compound & symmetry & case & method & remark & pair association energy (negative favors association) [eV] \\
\hline
monoclinic Na₆P₂SbSe₇ & Cm & dopants close together & SOGGA11 & doubtful: it includes the strain energy of another functional's geometry & -1.227 \\